{"formula": "mcbirneyite (Cu3V2O8)", "case": "Br(O) (site 2 of 4), 1 in 16", "xc": "DFT (PBEsol)", "remark": "doubtful: the moment doesn't fit the electron count, so bands are partly filled on this k-mesh", "density of states within about 0.4 eV of the Fermi energy [states/eV per atom]": 0.293, "spin polarisation near the Fermi level [%]": 4.14, "total spin moment ms of the cell [μB]": 1.206, "maximum site-projected spin moment [μB]": 0.461}
{"formula": "Hf4RhCu", "sg": "P4/mmm", "case": "Fe(Cu), 1 in 4", "xc": "DFT (PBEsol)", "density of states within about 0.4 eV of the Fermi energy [states/eV per atom]": 0.821}
{"formula": "Pb2CdSeTe2", "sg": "C2/m", "xc": "HISS", "calculated bandgap [eV]": 0.82}
{"formula": "HfTiNiSi3", "sg": "Amm2", "case": "(010) facet, 5.6 Å film", "xc": "r2SCAN meta-GGA", "density of states within about 0.2 eV of the Fermi energy [states/eV per atom]": 0.901}
{"formula": "In2Al6AsSb7", "sg": "P3m1", "case": "S(Sb) (site 6 of 7), 1 in 28", "xc": "r2SCAN meta-GGA", "a [Å]": 4.375, "c [Å]": 28.78, "doped-site bond distance d_avg, averaged over the 4 nearest neighbours [Å]": 2.601, "volumetric strain based on volume per atom [%]": -0.607}
{"formula": "Ta5Nb3Mn4In4", "sg": "I4mm", "xc": "MACE-MPA-0 (machine-learned potential)", "mean atomic volume [A^3/atom]": 17.1}
{"formula": "Mg4AgCu", "sg": "I422", "case": "(100) surface, 9.7 Å film", "xc": "DFT (PBEsol)", "calculated bandgap [eV]": 0.00}
{"formula": "KAgF6", "sg": "R-3m", "case": "(11-20) facet, 11.5 Å film", "xc": "HSE06 hybrid DFT", "avg. NN distance rNN [Å]": 2.003, "film thickness (nucleus to nucleus) [Å]": 10.53, "separation of the closest pair of atoms [Å]": 1.873}
{"formula": "Pb7Sn2", "sg": "P-31m", "xc": "DFT (PBEsol)", "mean atomic volume [A^3/atom]": 29.1}
{"formula": "In2Ga5P6As", "sg": "P1", "case": "neutral Ga vacancy (site 1 of 5), 42-atom cell, from the pure elements", "xc": "PET-OMat-S (machine-learned potential)", "defect formation energy [eV]": 3.91}
{"formula": "ScInAl2N4", "sg": "C2/m", "case": "(010) facet, 4.6 Å film", "xc": "HISS", "remark": "doubtful: the run may have ended in a false, metastable or unconverged electronic or spin state", "calculated bandgap [eV]": 0.00}
{"formula": "NiCu2Al", "sg": "P4/mmm", "case": "Hg substituting for Al, 1 in 8", "xc": "r2SCAN meta-GGA", "substitution energy E_sub [eV]": 1.85}
{"formula": "ScCu9Al2", "sg": "C2/m", "case": "neutral Va(Cu) (6-fold site), 36-atom cell, from the pure elements", "xc": "BEEF-vdW", "remark": "doubtful: it includes the strain energy of another functional's geometry", "defect formation energy [eV]": -0.69}
{"formula": "Hf5Pt3", "sg": "P6_3/mcm", "case": "neutral Va(Hf) (8-fold site), 32-atom cell, Pt-rich", "xc": "HSE06 hybrid DFT", "remark": "doubtful: it includes the strain energy of another functional's geometry", "defect formation energy [eV]": -0.79}
{"formula": "Zn7S2Te5", "sg": "R3m", "xc": "vdW-DF3-opt1", "calculated largest energy gap near the Fermi level [eV]": 0.228, "calculated HOMO-LUMO gap [eV]": 0.228}
{"formula": "CoCuAl", "sg": "P3m1", "xc": "DFT (PBEsol)", "second-order elastic constant C13 [GPa]": 86.21, "second-order elastic constant C33 [GPa]": 288.1, "second-order elastic constant C44 [GPa]": 57.88, "maximum site-projected spin moment [μB]": 0.878, "Voigt-Reuss-Hill Poisson ratio ν_VRH": 0.325}
{"formula": "CuZnCr4S8", "sg": "F222", "xc": "DFT (PBEsol)", "a [Å]": 9.777, "b lattice parameter [Å]": 9.777, "c [Å]": 9.778}
{"formula": "Cd4SeTe3", "sg": "Pc", "xc": "DD-r2SCANH", "calculated largest energy gap near the Fermi level [eV]": 1.633, "calculated HOMO-LUMO gap [eV]": 1.633}
{"formula": "ZrReSe4", "sg": "P-1", "case": "neutral Se(i), 36-atom cell, from the pure elements", "xc": "HSE06+D3(BJ)", "remark": "doubtful: it includes the strain energy of another functional's geometry", "defect formation energy [eV]": 0.92}
{"formula": "HfZr2Ga2", "sg": "P4/mbm", "case": "Zn(Ga), 1 in 12", "xc": "HSE06 hybrid DFT", "density of states within about 0.4 eV of the Fermi energy [states/eV per atom]": 0.856}
{"formula": "Ca2Ir3PtSi4", "sg": "C222", "case": "Mn(Ir) (4-fold site), 1 in 9", "xc": "r2SCAN meta-GGA", "a [Å]": 5.768, "b lattice parameter [Å]": 5.786, "c [Å]": 10.14, "doped-site bond distance d_avg, averaged over the 4 nearest neighbours [Å]": 2.531, "volumetric strain based on volume per atom [%]": 0.625}
{"formula": "Mn4Fe2PtNi3", "sg": "P4mm", "xc": "r2SCAN meta-GGA", "remark": "doubtful: it relaxed to a cell whose proportions differ from the given one's by over 8%", "frequency of the lowest Γ-point optical mode (negative values denote imaginary frequencies) [cm-1]": 70.74}
{"formula": "Zr3Ni4Si2", "sg": "P-62m", "case": "(10-10) surface, 16.3 Å film", "xc": "HSE06 hybrid DFT", "density of states within about 0.2 eV of the Fermi energy [states/eV per atom]": 0.630}
{"formula": "Sr3Fe2CoO9", "sg": "P-3m1", "case": "Ta(Sr) (site 1 of 2), 1 in 9", "xc": "WC", "remark": "doubtful: it includes the strain energy of another functional's geometry", "substitution energy E_sub [eV]": 1.58}